Q: What does sX-LDA give for the (100) surface of CsCdInP2 (C2/m) (13.7 Å film)?
A: The calculated bandgap energy is 1.0 eV.

Q: What does r2SCAN meta-GGA give for the tetragonal cesium superoxide(001) surface (I4/mmm) (10.7 Å thick film)?
A: The calculated bandgap energy is 0.0 eV.

Q: What does DFT (PBEsol) give for the (11-20) surface of IrCo2Pt (R-3m) (7.9 Å film)?
A: The surface energy per unit area is 2.7 J/m².

Task: estimate the r2SCAN meta-GGA result for a P$_{Se}$ center (site 1 of 2) in monoclinic Hg$_3$Se$_4$Tl$_2$ (C2/c) (1/16 substitution).
Answer: substitutional energy 1.9 eV

Task: estimate the r2SCAN meta-GGA result for a neutral Cu vacancy in PtCuTe4 (P2/m) (48-atom cell, from the pure elements).
Answer: E$_{form}$ 0.7 eV

Task: estimate the r2SCAN meta-GGA result for the rhombohedral BrF$_2$Rb(11$\bar{2}$0) surface (R$\bar{3}$m) (4.6 Å thick film).
Answer: electron affinity 2.9 eV

Q: What does vdW-DF3-opt1 give for a neutral Pt$_{Au}$ center in monoclinic Au$_2$Pt$_7$Sr$_3$ (C2/m) (36-atom cell, chemical potentials of the pure elements) (remark: doubtful: it includes the strain energy of another functional's geometry)?
A: The E$_{form}$ is 0.0 eV.

Task: estimate the PET-OMat-S (machine-learned potential) result for a Ti$_{V}$ center in tetragonal Mg$_2$Ni$_9$V (P4/mmm) (1/4 substitution).
Answer: substitutional energy -0.8 eV

Task: estimate the DFT-LDA result for a Sc$_{Ti}$ center in tetragonal Ag$_2$Cu$_2$S$_4$Ti (I$\bar{4}$2m) (1/4 substitution) (remark: doubtful: it includes the strain energy of another functional's geometry).
Answer: substitutional energy 0.4 eV

Q: What does TASK give for tetragonal GeO$_6$Ti$_2$ (P4$_2$/mnm)?
A: The CBM effective mass is 1.33 m_0.

Task: estimate the PET-MAD-S 1.6 (machine-learned potential) result for Ti4Nb4Zn (I4/mmm).
Answer: volume per atom 17 Å³/atom

Q: What does r2SCAN meta-GGA give for a neutral Va$_{In}$ center in triclinic Ag$_8$In$_2$Sn (P$\bar{1}$) (33-atom host supercell)?
A: The D(E) averaged from about 0.4 eV below to about 0.4 eV above E$_F$ is 0.278 states/eV per atom.

Q: What does GW (G0W0@r²SCAN) give for the trigonal Br$_6$Ca$_2$Pb(10$\bar{1}$0) surface (P$\bar{3}$1m) (6.3 Å thick film)?
A: The calculated lowest direct band-gap energy E$_{dir}$ is 6.348 eV.

Q: What does HSE06 hybrid DFT give for a B$_{C}$ center in trigonal AlCHf$_3$N (P$\bar{3}$m1) (1/8 substitution) (remark: doubtful: the average over energy may be far from the value at the Fermi level itself, and can even change the other way)?
A: The D(E) averaged from about 0.4 eV below to about 0.4 eV above E$_F$ is 0.287 states/eV per atom.

Task: estimate the HISS result for the (110) surface of Ga2SiSe (I-42d) (4.0 Å film).
Answer: ionisation energy 5.8 eV

Q: What does DFT-LDA give for rhombohedral AuCu$_3$LiZr (R3m) (remark: doubtful: it includes the strain energy of another functional's geometry)?
A: The energy of mixing ΔE$_{mix}$ (reference states: LiZrCu$_4$ and LiZrAu$_4$, both in space group F$\bar{4}$3m) is -53.59 meV per atom.

Q: What does HSE06 hybrid DFT give for a Te$_{S}$ center (site 2 of 3) in trigonal Pb$_6$S$_5$Se (P$\bar{3}$m1) (1/15 substitution) (remark: doubtful: it includes the strain energy of another functional's geometry)?
A: The substitutional energy is 0.5 eV.

Task: estimate the DFT (PBEsol) result for a neutral Va$_{Si}$ center in tetragonal CeNi$_2$Si$_2$ (I4/mmm) (25-atom cell, chemical potentials of the pure elements).
Answer: E$_{form}$ 3.3 eV

Q: What does r2SCAN meta-GGA give for Co substituting for Pd (site 5 of 5) in MnPd12Au3 (P4/mmm) (1 in 24)?
A: The a-axis length is 3.928 Å, the lattice constant c is 15.87 Å, the average distance from the dopant site to its 12 nearest neighbors is 2.772 Å and the ΔV$_{atom}$/V$_{atom}$ is -0.497 %.

Q: What does r²SCAN+D3(BJ) give for the tetragonal Cd$_5$S$_2$Se$_3$(100) surface (I$\bar{4}$m2) (8.5 Å thick film)?
A: The surface energy per unit area is 0.5 J/m².

Q: What does PET-OMAD-S (machine-learned potential) give for monoclinic Al$_2$AsIn$_3$N$_3$P (Pm) (remark: doubtful: the cells may differ in a second way, such as a distortion that only some of them made, so their differences needn't come from the stated change)?
A: The volume per atom is 18 Å³/atom.

Q: What does DFT (PBEsol) give for Ag substituting for Pt in orthorhombic PtSi (Pnma) (1 in 16)?
A: The substitutional energy is 2.2 eV.

Task: estimate the r2SCAN meta-GGA result for As substituting for Ge in GeSi4 (I41/a) (1 in 8).
Answer: a-axis length 8.667 Å, lattice constant c 5.474 Å, average distance from the dopant site to its 4 nearest neighbors 2.436 Å and ΔV$_{atom}$/V$_{atom}$ -0.239 %

Task: estimate the HSE06 hybrid DFT result for a Bi$_{Sc}$ center (next to 1 C, 1 N and 4 O) in tetragonal CNO$_2$Sc$_4$ (I4/mmm) (1/16 substitution).
Answer: D(E) averaged from about 0.4 eV below to about 0.4 eV above E$_F$ 0.140 states/eV per atom

Q: What does SevenNet-l3i5 (machine-learned potential) give for a Pt$_{Rh}$ center in rhombohedral Co$_2$RhSc$_4$Zn (R$\bar{3}$m) (1/4 substitution)?
A: The substitutional energy is -0.5 eV.

Task: estimate the r²SCAN+D3(BJ) result for an As$_{Se}$ center (site 3 of 4) in monoclinic Hf$_3$Se$_8$Ti (P2/m) (dopant: As, 12.5%).
Answer: a-axis length 8.852 Å, b 3.671 Å, lattice constant c 8.790 Å, average distance from the dopant site to its 3 nearest neighbors 2.669 Å and ΔV$_{atom}$/V$_{atom}$ -2.732 %

Task: estimate the r2SCAN meta-GGA result for tetragonal BeMgP$_4$Pb$_2$ (I$\bar{4}$).
Answer: volume per atom 24 Å³/atom

Task: estimate the r2SCAN meta-GGA result for a neutral Mn vacancy (site 3 of 5) in BiMn7O12 (Cm) (40-atom cell).
Answer: D(E) averaged from about 0.4 eV below to about 0.4 eV above E$_F$ 0.174 states/eV per atom, DOS spin polarization near E$_F$ 100 %, total magnetic moment per cell 49 Bohr magnetons and maximum atom-resolved spin moment 3.619 Bohr magnetons

Task: estimate the DFT (PBEsol) result for monoclinic Cu$_4$SiSnTe$_6$ (Cm).
Answer: D(E) averaged from about 0.4 eV below to about 0.4 eV above E$_F$ 0.205 states/eV per atom and energy of mixing ΔE$_{mix}$ (reference states: Cu$_2$SnTe$_3$ and Cu$_2$SiTe$_3$, both in space group Imm2) 3.405 meV per atom

Task: estimate the DFT (PBEsol) result for Ti2WNi (Fm-3m).
Answer: D(E) averaged from about 0.4 eV below to about 0.4 eV above E$_F$ 0.679 states/eV per atom

Q: What does DFT (PBEsol) give for a (101) film of V6Ga2C (about 9 Å thick (on the ordered crystal's own axes))?
A: The work function φ is 4.4 eV.

Task: estimate the RS-DDH result for Br substituting for Cl in Na2H4BO4Cl (P4/nmm) (1 in 4).
Answer: calculated maximum bandgap in the neighbourhood of the Fermi energy 9.034 eV and calculated HOMO-LUMO gap 9.034 eV